Simulation summary

At the BEEF-vdW level, tetragonal Ga2 Lu1 Ni2 Sc3 [I4mm] (remark: doubtful: it includes the strain energy of another functional's geometry) shows an energy of formation of -0.5 eV/atom. According to HSE06 hybrid DFT, O substituting for F in SrCrF4 [I4/mcm] (1 in 16) has a computed widest gap near the Fermi level of 3.090 eV, a computed gap between filled and empty levels of 3.090 eV, a net spin moment of the cell of 15 μB and a largest spin moment on one atom of 3.276 μB. At the r2SCAN meta-GGA level, a monoclinic Ta4 Ti4 W3(110) slab [C2/m] (13.4 Å film) shows a density of states within about 0.2 eV of the Fermi level of 1.109 states/eV per atom. At the DFT (PBEsol) level, tetragonal Cs4 H1 I1 Te1 [I4mm] shows an elastic constant C33 of 20.23 GPa, an elastic constant C44 of 4.15 GPa, a Poisson's ratio (Hill average) of 0.297, a longitudinal speed of sound in a polycrystal of 2.073 km/s, a transverse speed of sound in a polycrystal of 1.113 km/s and an elastic Debye temperature of 103.9 K. At the DFT-LDA level, a Ru-on-Pd substitution in L12 PdCu3 (1 in 8) shows a density of states within about 0.4 eV of the Fermi level of 0.522 states/eV per atom. According to r2SCAN meta-GGA, a Cu-on-Zn substitution (site 5 of 5) in monoclinic Mg1 S1 Se7 Zn7 [Cm] (14.3% Cu) (remark: doubtful) has a net spin moment of the cell of 0.452 μB and a largest spin moment on one atom of 0.167 μB. According to HSE06 hybrid DFT, tetragonal La1 Pt2 Zn2 [I4/mmm] (remark: doubtful: it includes the strain energy of another functional's geometry) has an energy of formation of -0.9 eV/atom. At the HSE06 hybrid DFT level, orthorhombic Cd2 S3 Se1 Zn2 [Amm2] shows a computed widest gap near the Fermi level of 2.101 eV and a computed gap between filled and empty levels of 2.101 eV. At the r²SCAN+SOC level, a neutral Te vacancy in Hg4ZnSeTe4 [I-4] (30-atom cell, from the pure elements) (remark: doubtful: it includes the strain energy of another functional's geometry) shows a defect formation energy of 1.6 eV. According to HSE06 hybrid DFT, tetragonal Br2 Cs2 I4 U1 [I4/mmm] has a net moment of 0.2 μB/atom. At the PBEsol+SOC level, a neutral Br vacancy in Fr2LaAgBr6 [Fm-3m] (40-atom cell) shows a net spin moment of the cell of 0.999 μB, a largest spin moment on one atom of 0.209 μB and a largest orbital moment on one atom, in size of 0.002 μB. At the MACE-MPA-0 (machine-learned potential) level, monoclinic Ag2 Au3 Hg2 Mg2 [Cm] shows a shear modulus (Hill average) of 18.84 GPa, a Young's modulus (Hill average) of 52.25 GPa, a highest zone-centre vibration of the computed cell of 193.1 cm⁻¹, a Poisson's ratio (Hill average) of 0.387, a longitudinal speed of sound in a polycrystal of 2.882 km/s and a transverse speed of sound in a polycrystal of 1.239 km/s. According to HSE06 hybrid DFT, an orthorhombic ordered Hg0.4Zn0.6S(010) slab [Imm2] (9.9 Å film) has a mean distance to the nearest neighbour of 2.371 Å, a distance between the film's outermost nuclei of 8.030 Å and a shortest distance between two atoms of 2.331 Å. At the r2SCAN meta-GGA level, a rhombohedral Co5 Pd3(11-20) slab [R3m] (6.5 Å film) shows a work function of 4.5 eV. According to optB88-vdW, a hexagonal Ag1 Lu1 Sn1(10-10) slab [P6_3mc] (8.0 Å film) has a density of states within about 0.2 eV of the Fermi level of 0.571 states/eV per atom. According to r2SCAN meta-GGA, rhombohedral palladium(II) selenide [R3m] has a lattice constant a of 10.73 Å, a lattice constant c of 3.477 Å, a density of 7.999 g/cm³, a mean distance to the nearest neighbour of 2.540 Å and a shortest distance between two atoms of 2.540 Å. In the lab, PdSe (P42/m) shows a density of 7.8 g/cm³. At the DFT (PBEsol) level, a Si-on-Al substitution (next to 7 Al, 3 Ir and 1 V) in orthorhombic Al8 Ir2 V1 [Immm] (1 in 32) shows a density of states within about 0.4 eV of the Fermi level of 0.245 states/eV per atom. According to GW (G0W0@r²SCAN), In8AlGaP6Sb4 [C2] has a computed band gap of 0.6 eV. At the DFT (PBEsol) level, tetragonal Fe1 Mo2 Ta3 [P4/mmm] shows a lowest optical phonon at the zone centre (negative if imaginary) of 70.67 cm⁻¹. According to r2SCAN meta-GGA, auricupride (AuCu3) has a density of states within about 0.2 eV of the Fermi level of 0.257 states/eV per atom and a mean Fermi velocity of 9.003 10⁵ m/s. According to HSE06 hybrid DFT, a (11-20) film of YTlGeBr6 (about 14 Å thick (on the ordered crystal's own axes), with Cl for the outermost Br) has an ionization energy of 6.8 eV. According to DFT (PBEsol), a sheet of W2SnTe2S2Se2 has a density of states within about 0.4 eV of the Fermi level of 0.331 states/eV per atom. At the r2SCAN meta-GGA level, an orthorhombic Al1 C1 Co2 Y1(100) slab [Cmcm] (7.6 Å film) shows a mean distance to the nearest neighbour of 2.018 Å, a distance between the film's outermost nuclei of 5.959 Å and a shortest distance between two atoms of 1.699 Å. At the EV93 level, a Ge-on-Al substitution in cubic aluminum vanadate [F-43m] (25% Ge) shows a computed widest gap near the Fermi level of 3.253 eV and a computed gap between filled and empty levels of 0.000 eV.